Calculated properties

r2SCAN shifted to the HSE06 gap gives EuTiF6 in Fm-3m an ideal solar cell efficiency η (thickness L = 0.5 μm, direct absorption) of 6.8 %. r²SCAN gives V2IrPd in Pmmn a magnitude of the Ir quadrupole coupling constant of 61.6 MHz and a highest nuclear quadrupole resonance frequency of iridium of 33.0 MHz. r²SCAN predicts that 193Ir Mössbauer spectroscopy of MgHfIr2 in P4/mmm has a quadrupolar splitting for Ir of 2.10 mm/s, a V_zz at the Ir nucleus of 13.2 ×10²¹ V/m² and an EFG asymmetry (Ir) of 0.41. r2SCAN+rVV10 and r2SCAN predicts that AgInSeS in Cc has an effective mass of the hole polaron of 0.47 mₑ. r2SCAN+U+rVV10 predicts that FeCl6 in P-1 has an electron effective mass of 3.00 mₑ. HSE06 + spin-orbit coupling predicts that Bi2Sn4Se7 in C2/m has a S (undoped, third-best conducting axis, 300 K) of 30 μV/K. r²SCAN predicts that 197Au Mössbauer spectroscopy of Y2Ag2Au in I4/mmm has a quadrupolar splitting for Au of -0.76 mm/s, a V_zz at the Au nucleus of -7.12 ×10²¹ V/m² and an EFG asymmetry (Au) of 0.00. r2SCAN + spin-orbit coupling predicts that MnNi12Sn3 in P4/mmm has a MAE per unit volume of -0.045 MJ/m³ and a magnetocrystalline energy of -0.0092 meV per magnetic atom. r2SCAN + spin-orbit coupling gives ZrV(PO4)2 in C2/m an orbital magnetic moment of vanadium with spins along [−0.22 1 −0.17] of -0.029 μ_B and an orbital magnetic moment of vanadium with spins along [0.35 0.42 1] of -0.028 μ_B. r2SCAN + spin-orbit coupling gives CuPSe in Pnma (remark: The undoped crystal's own electrons and holes change the coefficient by 10 μV/K or more up to 10²¹ per cm³ at 300 K, up to 10²¹ at 600 K and up to 10²¹ at 900 K, and the second set's often at heavier doping and lower temperature too. Those values, of which some even have their sign reversed, hang on the overlap, and on giving electrons and holes the same relaxation time. r2SCAN can close a real gap) an a-axis Seebeck coefficient α_a (undoped, T = 300 K) of 4 μV/K. HSE06 predicts that an O-on-F antisite defect in Na5Pr4Si4O16F in I-4 (remark: 4f levels left out) has an ε(0/1+) − E_v of 1.46 eV, an E_c − ε(0/1+) of 4.78 eV, an ε(1-/0) − E_v of 1.96 eV and an E_c − ε(1-/0) of 4.28 eV. r2SCAN + spin-orbit coupling predicts that K3V2Cl9 in P63/mmc has a MAE per unit volume of -0.15 MJ/m³ and a magnetocrystalline energy of -0.16 meV per magnetic atom. r2SCAN+rVV10 gives UB2O6 (uranyl metaborate) in C2/c (at 300 K) a κ_ph of 5.4 W m⁻¹ K⁻¹, a phonon thermal conductivity for a grain size of 100 nm of 4.7 W m⁻¹ K⁻¹, a phononic thermal diffusivity of 2.6 mm²/s and a C_v-weighted anharmonic phonon linewidth as % of frequency of 2.2. r2SCAN + spin-orbit coupling predicts that MoFeAl2 in P4/mmm has a MAE per unit volume of 0.41 MJ/m³ and a magnetocrystalline energy of 0.14 meV per magnetic atom. HSE06 + spin-orbit coupling gives holes in NiO2 in R-3m a Seebeck coefficient at room temperature and a carrier concentration of 1e+18 cm⁻³ of 743 μV/K, a Seebeck coefficient at room temperature and a carrier concentration of 1e+19 cm⁻³ of 545 μV/K, a Seebeck coefficient at room temperature and a carrier concentration of 1e+20 cm⁻³ of 346 μV/K and a Seebeck coefficient at room temperature and a carrier concentration of 1e+21 cm⁻³ of 151 μV/K. r²SCAN gives La2CdIrO6 in P21/c an Ir spin moment magnitude (with SOC) of 0.11 μ_B. r²SCAN gives Sr3Ag2Au4 in C2/m a bulk modulus −V(∂P/∂V) of 49.6 GPa and a universal anisotropic index of 0.60. HSE06 + spin-orbit coupling gives p-type carriers in Ca11Si4O18S in I4/mmm (remark: The holes are so heavy that they may hop rather than move in bands, which the calculation assumes) a Seebeck coefficient at 900 K and a carrier concentration of 1e+18 cm⁻³ of 834 μV/K, a Seebeck coefficient at 900 K and a carrier concentration of 1e+19 cm⁻³ of 635 μV/K, a Seebeck coefficient at 900 K and a carrier concentration of 1e+20 cm⁻³ of 437 μV/K and a Seebeck coefficient at 900 K and a carrier concentration of 1e+21 cm⁻³ of 240 μV/K. r2SCAN + spin-orbit coupling predicts that CrNiIr2 in P4/mmm has a MAE per unit volume of -0.15 MJ/m³ and a magnetocrystalline energy of -0.050 meV per magnetic atom. r²SCAN gives PbBPO5 (lead borophosphate) in P3121 a powder d_eff of 0.05 pm/V, a maximum SHG coefficient d for parallel pump and harmonic polarizations of 0.07 pm/V and a Miller's ratio of 0.004 pm/V. r2SCAN + spin-orbit coupling gives Ca3Mn4Ge4 in I-43m a MAE per unit volume of -0.63 MJ/m³ and a magnetocrystalline energy of -0.22 meV per magnetic atom. r²SCAN gives CaP2N4 in Cc an rms displacement of Ca along the a axis at 298 K of 0.076 Å, a root-mean-square displacement of calcium atoms along b at 298 K of 0.102 Å, an rms vibrational amplitude of calcium in the c direction at 298 K of 0.093 Å, an rms displacement of P along the a axis at 298 K of 0.058 Å, a root-mean-square displacement of phosphorus atoms along b at 298 K of 0.059 Å and an rms vibrational amplitude of phosphorus in the c direction at 298 K of 0.056 Å. GW (G0W0 from r2SCAN) gives Cu3TaTe3Se in R3m a calculated band gap E_g of 1.9 eV. r2SCAN with HSE06 band edges gives Pb on Bi's site in Bi12TiO20 in I23 (in the growth that favours it most) a formation energy at the VBM for charge state +1 of -0.02 eV. r²SCAN gives BaSi6ON8 in Imm2 (remark: signs depend on the cell's orientation) a linear EO (Pockels) coefficient r51 of -0.25 pm/V and a linear EO (Pockels) coefficient r13 of 0.04 pm/V. r2SCAN + spin-orbit coupling gives TaV5Mn6 in Cmmm a MAE per unit volume of 0.12 MJ/m³ and a magnetocrystalline energy of 0.011 meV per magnetic atom. r²SCAN gives ZrMnCo2Ir2Al2 in P-4m2 a V_zz at the Ir nucleus of -6.39 ×10²¹ V/m², an EFG asymmetry (Ir) of 0.59, a magnitude of the Ir quadrupole coupling constant of 126 MHz and a highest nuclear quadrupole resonance frequency of iridium of 66.6 MHz. r2SCAN+rVV10 gives the 197Au Mössbauer spectrum of AuTeBr8 in P-1 a quadrupolar splitting for Au of 0.46 mm/s, a V_zz at the Au nucleus of 3.94 ×10²¹ V/m² and an EFG asymmetry (Au) of 0.75. r²SCAN gives 197Au Mössbauer spectroscopy of La2YAu2 in P4/mbm a quadrupolar splitting for Au of 3.58 mm/s, a V_zz at the Au nucleus of 31.8 ×10²¹ V/m² and an EFG asymmetry (Au) of 0.62. HSE06 + spin-orbit coupling gives p-type carriers in Hg3SiS2F6 in P-3m1 a max. power factor/τ (T = 300 K) of 14 ×10¹⁰ W/(m K² s), a max. power factor/τ (T = 600 K) of 28 ×10¹⁰ W/(m K² s) and a max. power factor/τ (T = 900 K) of 35 ×10¹⁰ W/(m K² s). HSE06 gives Cs2TlF6 in Fm-3m a max. abs. magnetic moment per F atom (within atomic spheres) of 0.25 μ_B and a max. abs. magnetic moment per Tl atom (within atomic spheres) of 0.10 μ_B. r²SCAN predicts that YbIr2 in Fd-3m has an absorption cross section per particle volume (C_abs/V) for a small sphere immersed in water, 400 to 700 nm of 12 μm²/μm³ and an absorption cross section per particle volume (C_abs/V) for a small sphere immersed in water, 700 to 1350 nm of 2.6 μm²/μm³.